DFT results

1. TiSc₂O₅ (Cmc2₁), Hf on the Sc site (HfSc) (site 1 of 2), 1 in every 12 substituted: PBEsol+DMFT largest lasting moment of a d shell in the paramagnet 0.926 μB, largest instantaneous moment of a d shell 1.395 μB
2. NiCu₃Ca₂As₄ (P4̄m2): PBEsol+DMFT largest lasting moment of a d shell in the paramagnet 0.152 μB, largest instantaneous moment of a d shell 0.976 μB
3. Sr2FePbO6 (P21/c), neutral Fe-on-Pb antisite, 40-atom cell: PBEsol+DMFT (remark: not the ground state) largest lasting moment of a d shell in the paramagnet 4.069 μB, largest instantaneous moment of a d shell 4.183 μB
4. LaVO3, (100) film, about 8 Å thick, with Se for the outermost O: PBEsol+DMFT largest lasting moment of a d shell in the paramagnet 1.910 μB, largest instantaneous moment of a d shell 2.208 μB
5. Ti₂TaO₆ (P4₂/mnm): PBEsol+DMFT largest lasting moment of a d shell in the paramagnet 0.340 μB, largest instantaneous moment of a d shell 1.234 μB, mass enhancement of the quasiparticles 1.578
6. MnYBaS₄ (P2₁/m): PBEsol+DMFT largest lasting moment of a d shell in the paramagnet 3.722 μB, largest instantaneous moment of a d shell 3.868 μB
7. Rb2PdAgF6 (I4/mmm): PBEsol+DMFT largest lasting moment of a d shell in the paramagnet 1.175 μB, largest instantaneous moment of a d shell 1.563 μB
8. Cr5Al8 (R3m), Ge substituting for Al (next to 9 Al and 3 Cr), 1 in 16: PBEsol+DMFT largest lasting moment of a d shell in the paramagnet 1.726 μB, largest instantaneous moment of a d shell 2.636 μB
9. HfV3Bi2 (Cmcm): PBEsol+DMFT largest lasting moment of a d shell in the paramagnet 0.625 μB, largest instantaneous moment of a d shell 2.063 μB, mass enhancement of the quasiparticles 1.837
10. Cr2TaNbC4 (R-3m), (11-20) surface, 4.6 Å film: PBEsol+DMFT largest lasting moment of a d shell in the paramagnet 0.783 μB, largest instantaneous moment of a d shell 2.022 μB, mass enhancement of the quasiparticles 1.410
11. TaRh2Al (I4/mmm), (100) surface, 4.0 Å film: PBEsol+DMFT largest lasting moment of a d shell in the paramagnet 0.065 μB, largest instantaneous moment of a d shell 1.210 μB, mass enhancement of the quasiparticles 1.043
12. V₂Se₃ (P1̄): PBEsol+DMFT (remark: not the ground state) largest lasting moment of a d shell in the paramagnet 2.319 μB, largest instantaneous moment of a d shell 2.658 μB, mass enhancement of the quasiparticles 3.452
13. Cr₂MnTeO₈ (Cmmm), (010) surface plane, d_slab = 9.6 Å: PBEsol+DMFT (remark: not the ground state) largest lasting moment of a d shell in the paramagnet 2.988 μB, largest instantaneous moment of a d shell 3.162 μB
14. ZnFeLa₂C (P4/mmm), Ga on the Zn site (GaZn), doped with 16.7% gallium: PBEsol+DMFT largest lasting moment of a d shell in the paramagnet 0.841 μB, largest instantaneous moment of a d shell 1.990 μB
15. Mn2Ni10Al3Ga (Amm2): PBEsol+DMFT largest lasting moment of a d shell in the paramagnet 3.549 μB, largest instantaneous moment of a d shell 3.704 μB
16. AlFeSr₂O₆ (P4/mmm), Ge on the Al site (GeAl), 1 in every 4 substituted: PBEsol+DMFT largest lasting moment of a d shell in the paramagnet 3.135 μB, largest instantaneous moment of a d shell 3.370 μB
17. pyrite-type lead dioxide, Cr on the Pb site (CrPb), 1 in every 8 substituted: PBEsol+DMFT largest lasting moment of a d shell in the paramagnet 2.017 μB, largest instantaneous moment of a d shell 2.379 μB
18. Co₃Rh₂ (I4/mmm), (101) surface plane, d_slab = 7.7 Å: PBEsol+DMFT largest lasting moment of a d shell in the paramagnet 1.340 μB, largest instantaneous moment of a d shell 1.819 μB, mass enhancement of the quasiparticles 2.477
19. dimolybdenum carbide (Pbcn): PBEsol+DMFT largest lasting moment of a d shell in the paramagnet 0.119 μB, largest instantaneous moment of a d shell 1.751 μB
20. full-Heusler AlFeCo₂, Si on the Al site (SiAl), 1 in every 8 substituted: PBEsol+DMFT largest lasting moment of a d shell in the paramagnet 2.561 μB, largest instantaneous moment of a d shell 2.771 μB
21. Pt₃Co (Pm3̄m), Zn on the Co site (ZnCo), 1 in every 8 substituted: PBEsol+DMFT largest lasting moment of a d shell in the paramagnet 1.733 μB, largest instantaneous moment of a d shell 1.963 μB
22. Co₂MnSi (P4/mmm), Al on the Si site (AlSi), 1 in every 8 substituted: PBEsol+DMFT largest lasting moment of a d shell in the paramagnet 3.311 μB, largest instantaneous moment of a d shell 3.509 μB
23. Ti2GaGe3, (010) film, about 11 Å thick (on the ordered crystal's own axes): PBEsol+DMFT largest lasting moment of a d shell in the paramagnet 0.419 μB, largest instantaneous moment of a d shell 1.707 μB, mass enhancement of the quasiparticles 1.197
24. V₃SrO₈ (C2/m), (100) surface plane, d_slab = 12.9 Å: PBEsol+DMFT largest lasting moment of a d shell in the paramagnet 0.959 μB, largest instantaneous moment of a d shell 1.632 μB
25. CoB (Cmcm): PBEsol+DMFT largest lasting moment of a d shell in the paramagnet 0.111 μB, largest instantaneous moment of a d shell 1.411 μB, mass enhancement of the quasiparticles 1.314
26. CaNbSi2O7 (C2), neutral H interstitial, 33-atom cell: PBEsol+DMFT largest lasting moment of a d shell in the paramagnet 0.926 μB, largest instantaneous moment of a d shell 1.500 μB
27. Sn₂Ir (Fm3̄m), vanadium on the Sn site, 1 in every 16 substituted: PBEsol+DMFT largest lasting moment of a d shell in the paramagnet 0.316 μB, largest instantaneous moment of a d shell 1.889 μB
28. triclinic CaGe₂O₅, Nb on the Ca site (NbCa), doped with 16.7% niobium: PBEsol+DMFT largest lasting moment of a d shell in the paramagnet 1.884 μB, largest instantaneous moment of a d shell 2.092 μB
29. VZrHf₅N₇ (R3m): PBEsol+DMFT (remark: not the ground state) largest lasting moment of a d shell in the paramagnet 1.874 μB, largest instantaneous moment of a d shell 2.393 μB
30. CoPt₃Fe₄ (P1̄): PBEsol+DMFT largest lasting moment of a d shell in the paramagnet 2.645 μB, largest instantaneous moment of a d shell 2.853 μB
31. Ni₂As (Fm3̄m): PBEsol+DMFT largest lasting moment of a d shell in the paramagnet 0.098 μB, largest instantaneous moment of a d shell 1.003 μB
32. D022 Pt₃V: PBEsol+DMFT largest lasting moment of a d shell in the paramagnet 0.649 μB, largest instantaneous moment of a d shell 1.970 μB